Computed values

Cs3KPu2Br9 in P-1, no. 2 by r²SCAN+U => average Bader charge of Cs 0.89 e, average Bader charge of K 0.83 e, average Bader charge of Pu 1.74 e, average Bader charge of Br -0.78 e
Y2Te5 in Cmcm, no. 63 by r²SCAN+rVV10 => Y-4d N(E_F) per eV per Y atom 0.041, Te-5s N(E_F) per eV per Te atom 0.013, Te-5p N(E_F) per eV per Te atom 0.18
HfTiFe2Co2Al2 in P-4m2 by r²SCAN => avg. Bader vol. (Hf) 12.2 Å3, avg. Bader vol. (Ti) 9.1 Å3, avg. Bader vol. (Fe) 16.4 Å3, avg. Bader vol. (Co) 17.0 Å3, avg. Bader vol. (Al) 6.5 Å3
(H3O)ClO4 in P2_1/c, no. 14 by r²SCAN+rVV10 => energy offset between the first and second valence bands 0.00 eV
La4PtO7 in C2/m by r²SCAN => avg. Bader vol. (La) 18.3 Å3, avg. Bader vol. (Pt) 19.3 Å3, avg. Bader vol. (O) 13.4 Å3
Cu3Ru4O12 in Im-3, no. 204 by r²SCAN+U => E_form -1.1 eV atom⁻¹
Sr4PtAsO in I4mm, no. 107 by r²SCAN+rVV10 => elastic constant C11 102 GPa, elastic constant C12 22.2 GPa, elastic constant C13 34.3 GPa, elastic constant C33 90.6 GPa, elastic constant C44 23.4 GPa, elastic constant C66 27.5 GPa
Au7In3 in P-3c1, no. 165 by r²SCAN => real relative permittivity (n² − k²) at 633 nm -18, imaginary relative permittivity (2nk) at 633 nm 25